DFT results

Mg2SSe (space group I-42d, tetragonal) by N12 → volume 23.7 Å³/atom
intermetallic IrNiCu4 (space group P4/mmm, tetragonal) by SevenNet-l3i5 (machine-learned potential) → volume 12.2 Å³/atom
barium lead tungsten oxide BaPbWO6 (space group P312, trigonal) by PET-MAD-S 1.6 (machine-learned potential) → volume 16.5 Å³/atom
BeZnGe2As4 (space group I-4, tetragonal) by HISS → volume 20.8 Å³/atom
MgZn4Se2Te3 (space group I-4m2), +2.4% uniaxial strain along [001] by PBEsol → volume 26.6 Å³/atom
magnesium calcium sulfide MgCaS2 (space group R-3m, rhombohedral) by r2SCAN → volume 20.2 Å³/atom
BaScPdCd (space group R3m) by GAM (remark: doubtful: it relaxed to a cell whose proportions differ from the given one's by over 8%) → volume 30.3 Å³/atom
Pb5C4Ge (space group I-4m2, tetragonal), biaxially strained by -0.5% in the (001) plane by HSE06 → volume 20.7 Å³/atom
HgBe3STe3 (space group Amm2, orthorhombic) by r2SCAN+rVV10 → volume 23.0 Å³/atom
strontium magnesium cadmium nitride SrMgCdN2 (space group I4mm, tetragonal) by r2SCAN → volume 17.4 Å³/atom
SnGeO2 (space group P21, monoclinic) by PBEsol → volume 15.9 Å³/atom
calcium zinc telluride CaZn5Te6 (space group P3m1, trigonal) by PBEsol → volume 29.9 Å³/atom
cesium rubidium gold iodide Cs5RbAu4I2 (space group C2/m, monoclinic) by HSE06 → volume 53.5 Å³/atom
NiIn2 (space group Fm-3m) by TM → volume 19.1 Å³/atom
intermetallic BaIr2Cu (space group Cm, monoclinic) by HSE06 → volume 22.6 Å³/atom
TeSe2 (space group C2/m, monoclinic), +1% [001] uniaxial strain by optB86b-vdW (remark: doubtful: it relaxed to a cell whose proportions differ from the given one's by over 8%) → volume 26.9 Å³/atom
intermetallic Ti6Nb2VZn3 (space group Cmmm, orthorhombic), biaxially strained by +2.4% in the (001) plane by PBEsol → volume 15.9 Å³/atom
calcium copper platinum silicide CaCuPtSi2 (space group I-4m2, tetragonal) by HSE06 → volume 16.9 Å³/atom
zinc indium oxide Zn3In2O6 (space group R3m, rhombohedral), biaxially strained by +3% in the (0001) plane by PET-OMAD-S (machine-learned potential) → volume 13.1 Å³/atom
KNCO (space group R3m) by SevenNet-0 (machine-learned potential) → volume 20.7 Å³/atom
Hg3SSe2 (space group Cc) by PBEsol → volume 27.6 Å³/atom
Al2SSe2 (space group Cc), +2% biaxial strain in the (010) plane by LDA → volume 23.5 Å³/atom
NaAlSbH (space group R3m, rhombohedral) by PBEsol → volume 23.1 Å³/atom
Au3Pd2In (space group P-6m2) by PBEsol → volume 16.8 Å³/atom